DFT results

* PuSeI in Pmmn, no. 59: r2SCAN+rVV10 energy above hull 41 meV/atom, cohesive energy 4.28 eV/atom, density 6.72 g/cm³, formation energy with spin-orbit coupling -1.620 eV/atom
* Ta3S2 in Aem2: r2SCAN mean Bader charge (Ta) 0.73 e, mean Bader charge (S) -1.10 e
* GaPOS3 in P1, no. 1: HSE06 calculated least direct gap 4.21 eV, calculated band gap with spin-orbit coupling 4.12 eV
* InF in Pnma: r2SCAN+rVV10 mean Bader charge (In) 0.82 e, mean Bader charge (F) -0.82 e